## RuVSbO₆ [P4₂nm]
r²SCAN results
V/N: 10.8 A^3/atom